When the gas-phase reaction [RhCl(PF3)2]2 → 2 RhCl(PF3)2 is calculated with a collision-limit estimate on CCSD(T)//PBE0-D3(BJ) (remark: not checked against measurements), the upper limit of log10 k∞ (k∞ in s⁻¹) at 200 °C is -5.1, the upper limit of log10 k∞ (k∞ in s⁻¹) at 300 °C is -0.5 and the upper limit of log10 k∞ (k∞ in s⁻¹) at 400 °C is 2.8.
We ran optB88-vdW//rev-vdW-DF2 on SiHI₂ adsorbed on the Si-terminated CoSi₂(111) surface precovered with 16.1 Si atoms/nm² (slab cell with a surface area of 1.12 nm²) (remark: the same calculation in rev-vdW-DF2 missed its lab check on clean surfaces; an adsorbed state may be short-lived) and found that its ΔE_ads relative to the clean surface (positive = weaker adsorption) is 0.26 eV.
We ran rev-vdW-DF2//r2SCAN+rVV10 on RuO4 adsorbed on a full inhibitor layer of octylphosphonic acid (bound by OctPO3H2 + OH* → PC8H18O3* + H2O; 4.1 per nm²) on amorphous SiO₂ with 4.1 OH/nm² (in-plane cell area 1.45 nm²) (remark: not checked against measurements; one patch of a glass that a learned potential made; the slab has a lower form) and found that its E_ads of the molecule (negative = bound) is -0.51 eV.
When AlHF₂* dissociation to AlF₂* + H* at the (111) surface of iridium is calculated with harmonic transition-state theory on RPBE//rev-vdW-DF2 (remark: no saddle was found on the path), the log10 k_b (s⁻¹ per site, unit coverages) at 300 °C is 12.9 and the log10 of the reaction probability per gas-surface collision at 300 °C is 0.0.
When an In atom (bonded to 6 O at 2.09 to 2.45 Å) in non-crystalline In–Ga–Zn oxide with [In]:[Ga]:[Zn] = 2:1:1 (quenched structure 4, no defects) is calculated with LAK on r2SCAN geometries (remark: such values missed their lab check, which had only other elements; a learned potential made the glass), the ¹¹⁵In quadrupolar coupling constant C_Q is -160 MHz.
When the reaction O-Sn(iPr)(NMe2)2* + H2O → O-Sn(iPr)(NMe2)(OH)* + HNMe2 (co-reactant's ligand exchange; following O-H* + Sn(iPr)(NMe2)3 → O-Sn(iPr)(NMe2)2* + HNMe2; the grafted Sn is bonded to two O of the surface) on amorphous InGaZnO4 with 6.9 OH per nm² (1.16 nm² cell) is calculated with HSE06-D3(BJ)//r2SCAN+rVV10 (remark: r2SCAN+rVV10 missed its lab check on barriers; one patch of a glass that a learned potential made), the activation energy from the adsorbed state is 0.86 eV, the transition-state energy relative to the separated reactants is 0.00 eV and the E_a,rev (from adsorbed products) is 0.50 eV.
When antisite O on the N sublattice (O_N) in sinoite (disilicon dinitride oxide) (charge +1, atom: Si with 2 O at 1.60 to 1.80 Å and 2 N at 1.69 Å, 1.8 Å from the defect) is calculated with r2SCAN, the Si Bader charge q (ground state) is 3.14 e and the defect-induced change in the Bader charge on silicon is 0.01 e.
We ran transition-state theory on rev-vdW-DF2//r2SCAN+rVV10 on the reaction O-H* + HfCl4 → O-HfCl3* + HCl at a full inhibitor layer of benzenethiol (bound by PhSH + OH* → C6H5S* + H2O; 4.2 per nm²), less one molecule per cell, on amorphous HfO2 with 6.7 OH per nm² (1.19 nm² cell, gas at 10 Pa) (remark: not checked against measurements; a higher saddle may lie on the way; no saddle was found; one patch of a glass that a learned potential made; the products lie above the transition state; with estimated vibrations) and found that its log10 of the net rate per site in s⁻¹ at 150 °C, ignoring competing reactions is -4.5, its log10 of the net rate per site in s⁻¹ at 250 °C, ignoring competing reactions is -3.3 and its log10 of the net rate per site in s⁻¹ at 350 °C, ignoring competing reactions is -2.4.
We ran optB88-vdW//r2SCAN+rVV10 on the reaction PhPO3H2 → C6H6O3P* + H* (by O-H scission; PhPO3H2 = phenylphosphonic acid) on amorphous Al₂O₃ with 7.2 OH/nm² (in-plane cell area 1.11 nm²) (remark: not checked against measurements; one patch of a glass that a learned potential made; other bonds change too; the slab has a lower form) and found that its energy change from isolated reactants to adsorbed products, surface annealed is -2.49 eV.
We ran PBEsol (partly with r2SCAN force constants) + T-matrix and Boltzmann transport on Pt on Ge's site in zinc-blende GeSi in F-43m (ordered model, neutral, 1e20 defects/cm³, 300 K, relaxation-time approximation) (remark: the same calculation in r2SCAN missed its lab check; rough, as its electronic state depends on the k-points; the real, disordered material conducts heat much less well; rough, as an atom is too loosely held to be harmonic; the force constants are rough) and found that its phonon frequency at 50% thermal conductivity accumulation is 3.1 THz and its phonon mean free path at 50% cumulative thermal conductivity is 29 nm.
We ran r2SCAN+rVV10 on the reaction Si-Si + H2 → Si-H + H-Si of one molecule with one Si-Si bond in hydrogenated amorphous silicon, with 10% H (modelled as H12Si108) (at one 2.43 Å bond picked for a low product, with the attacked Si bonded to 4 Si, and the leaving Si to 4 Si at angles of 62°, 91° and 119° to the bond) (remark: not checked against measurements; a learned potential made the glass; some cells of the glass have a lower form) and found that its energy of the unreacted molecule adjacent to the bond vs. the isolated molecule and guest-free glass is 0.23 eV.
When gaseous Rh(N2)⁺ (triplet, cation of: (dinitrogen)rhodium) is calculated with PBE0-D3(BJ)//ωB97X-D3(BJ) (remark: the singlet is spin-contaminated, so the true gap is probably about twice this), the S–T gap E_singlet − E_triplet (without ZPVE) is 0.38 eV.
When the aqueous reaction H2O + In(OH)2(AsH2)(H2O) → AsH3 + In(OH)3(H2O) (undissociated molecules at 1 mol/L in pure water, no explicit solvent) is calculated with ωB97M-V/C-PCM//B3LYP-D4 (remark: checked against only a few measurements), the reaction free energy at 25 °C is 41.1 kJ mol⁻¹.
We ran r2SCAN-D4//ωB97X-D3(BJ) on the gas-phase dissociation SnMe(vinyl) → Sn(vinyl) + CH3 (remark: not checked against measurements) and found that its 0 K bond dissociation energy is 2.18 eV.
When the gas-phase dissociative ionization e⁻ + AlBr3(NCMe) → AlBr3 + MeCN⁺ + 2 e⁻ (NCMe: acetonitrile) is calculated with r2SCAN-D4//ωB97X-D3(BJ) (remark: not checked against measurements), the minimum energy thermochemically required for the reaction at 0 K is 12.91 eV.
When gaseous MoClI (name: chloroiodomolybdenum) is calculated with ωB97M-V//ωB97X-D3(BJ), the molybdenum 4d content of the orbital vacated by vertical electron removal is 56 %, the iodine 5p content of the orbital vacated by vertical electron removal is 31 %, the chlorine 3p content of the orbital vacated by vertical electron removal is 12 % and the RMS radius of the orbital vacated by vertical ionization is 1.9 Å.
When the gas-phase reaction Rh(dmap)3 + NH3 → Rh(NH2)(dmap)2 + Hdmap (dmap: 1-dimethylamino-2-propoxo) is calculated with ωB97M-V//PBE0-D3(BJ) (remark: not checked against measurements; the saddle lies below the separated products; the reactants first form a complex; the barrier from the reactants' complex may be much higher), the apparent enthalpy barrier of the single step at 298 K, relative to infinitely separated reactants is -3.6 kJ mol⁻¹, the one-step Gibbs activation energy at 298 K and 1 bar with respect to the free reactants is 36 kJ mol⁻¹, the one-step Gibbs activation energy at 500 K and 1 bar with respect to the free reactants is 66 kJ mol⁻¹ and the one-step Gibbs activation energy at 700 K and 1 bar with respect to the free reactants is 97 kJ mol⁻¹.
When gaseous Al(OMe) (name: methoxoaluminium) is calculated with ωB97M-V//ωB97X-D3(BJ), the ΔE for cation relaxation from the neutral equilibrium structure is -0.14 eV.
When the reaction Al(C2H5)2* + F* + Zn(C2H5)2(g) → Al(C2H5)3* + ZnF(C2H5)(g) at a top Al atom (originally bonded to 4 F and 2 O) on glassy AlOF (on a reconstructed surface, cell area 1.39 nm²) is calculated with rev-vdW-DF2//r2SCAN+rVV10 (remark: not checked against measurements; a state may be metastable; one site of one small amorphous model), the energy change on ligand uptake is 2.68 eV.
We ran PBEsol on the Σ11 (77-1)/(-5-57)[1-10] asymmetric tilt grain boundary in diamond-cubic Si (remark: not checked against measurements; a lower structure may exist; may depend on the cell's size) and found that its interfacial work of separation is 2.42 J/m2.
We ran r2SCAN+rVV10 with PBEsol's Born charges and ε∞ on rutile TiO₂ with 1 Al_Ti and 1 H_i per 8-f.u. cell ((110) film commensurately strained to a MoO₂ substrate, minimum-energy configuration among those examined, P1, ideal rutile axes ordered a ≤ b, single domain, 0 K, all strains held constant) (remark: this method missed its lab check; r2SCAN+rVV10 missed a lab check of how strain shifts anatase's soft mode; undoped rutile TiO2 comes out much too soft) and found that its out-of-plane induced polarization at 1 MV/cm (softer sense) is 4.66 μC/cm2 and its ESD (1 MV/cm, field normal to film, softer sense) is 2.39 J/cm³.
When Sb substituting for Ti (Sb_Ti) in rutile (titanium dioxide) is calculated with r2SCAN, the number of singly occupied orbitals in the +1 charge state is 0.0 and the number of singly occupied orbitals in the 0 charge state is 1.
We ran B3LYP-D4/C-PCM on the aqueous cleavage of the Si-O bond of Si(OH)3-OAl(OH)3⁻ (a cluster model of a silicate of Al) by HF2⁻ (associative pathway, 3 additional explicit waters, etchant concentration 1 mol/L) (remark: this method missed its lab check; continuum solvation is poor at so high a charge; the metal has fewer neighbors than in many solids, so may react far more easily than its film; the metal may hold too few waters; forms with a further bridge, which can be much lower, were left out) and found that its ΔG at 25 °C from the lower to the upper of the two points defining the ωB97M-V barrier is 62.8 kJ mol⁻¹.
When a vacancy of Ga in wurtzite GaN in P63mc (charge -2, spin 1/2, about Cs symmetry, nucleus: N with 3 Ga at 1.84 to 1.85 Å, 3.53 Å from the atom with the most spin, mean of 3 alike) is calculated with r2SCAN on HSE06 geometries, the ¹⁴N NQCC is -2.26 MHz and the net unpaired spin inside the atomic Voronoi polyhedron is 0.035 electrons.
We ran ωB97M-V//r2SCAN+rVV10 on the reaction Zn(OCH3)* + Cl* → Zn vacancy + ZnCl(OCH3)(g) at a top Zn atom (originally bonded to 4 Cl) on δ-ZnCl₂(100) surface (1.82 nm² slab cell) (remark: not checked against measurements) and found that its etch product desorption energy is 3.02 eV.
When an O atom (bonded to 3 Ga; 3.18 Å from the defect) at interstitial H (charge -1; as H on metal; nearest metals Ga at 1.5 Å, Ga at 3.0 Å, Ga at 3.1 Å, Ga at 3.1 Å and Ga at 3.2 Å) in amorphous Ga2O3 is calculated with r2SCAN (remark: such values missed their lab check; a learned potential made the glass; usually not the lowest form at this charge), the ¹⁷O quadrupolar coupling constant C_Q is 4.59 MHz and the electric field gradient asymmetry parameter is 0.69.
When Cd solute occupying a host-atom site in the Σ5 (210)/[001] symmetric tilt GB of fcc Al (1 Cd atom per 0.18 nm² of GB, loaded normal to the GB at 0 K, lateral dimensions fixed, 32-site bicrystal, minimum width 4.0 Å, GB spacing 15 Å, strain relative to the clean bicrystal length, tension positive) is calculated with PBEsol, the σ_n at ε = 0% is -2.0 GPa, the σ_n at ε = 3% is 1.3 GPa, the σ_n at ε = 6% is 3.9 GPa, the σ_n at ε = 9% is 5.7 GPa, the σ_n at ε = 12% is 7.2 GPa and the σ_n at ε = 15% is 8.1 GPa.
When gaseous Mo(PhEt)2 (name: bis(ethylbenzene)molybdenum) is calculated with binary-encounter-Bethe (BEB) theory on Hartree-Fock orbitals with an ωB97M-V threshold (remark: not checked against measurements; Hartree-Fock's electronic state may differ from DFT's), the total electron impact ionisation cross-section at 50 eV is 44.5 Å², the total electron impact ionisation cross-section at 70 eV is 46.1 Å², the total electron impact ionisation cross-section at 100 eV is 44.3 Å², the total electron impact ionisation cross-section at 200 eV is 34.5 Å², the total electron impact ionisation cross-section at 500 eV is 20.0 Å² and the total electron impact ionisation cross-section at 1000 eV is 12.1 Å².
We ran PBEsol + Boltzmann transport with a constant mean free path on D019 ZrNi3 in P63/mmc (r2SCAN structure) (remark: the same calculation in r2SCAN missed its lab check; a component's sign depends on the scattering that is assumed; so anisotropic that a polycrystal's value can lie far from the mean) and found that its weak-field ordinary Hall coefficient at 295 K with the magnetic field along the a axis is -3.74 ×10⁻¹⁰ m³/C, its normal Hall coefficient at 295 K in a weak magnetic field parallel to c (negative for n-type conduction) is 13.0 ×10⁻¹⁰ m³/C and its directional mean of the ordinary Hall coefficient for ω_cτ ≪ 1 at 295 K (R_H < 0 for electrons) is 1.84 ×10⁻¹⁰ m³/C.
When rock-salt ZnO with 4.17% In substitution and 2.08% compensating cation vacancies (both per cation site) (σ = 0, single SQS configuration, Zn₄₅In₂O₄₈) is calculated with r2SCAN+rVV10 (remark: not checked against measurements), the unit-cell dimension a is 4.268 Å.
We ran CCSD(T)//ωB97X-D3(BJ) on the reaction CoCl₂(g) + SiH₄(g) → Co(SiH₃)Cl(g) + HCl(g) (remark: not checked against measurements) and found that its ΔH_r(T = 298 K) is 142.1 kJ mol⁻¹.
We ran PBE0-D3(BJ) on gaseous AsCl2(NH2) and found that its dipole moment is 2.37 D, its HOMO level is -8.27 eV, its calculated ΔE_HOMO-LUMO is 6.77 eV, its ZPVE is 75.2 kJ mol⁻¹, its standard entropy S° at 298 K is 341 J/(mol K) and its harmonic frequency of the mode with the highest IR intensity is 580 cm-1.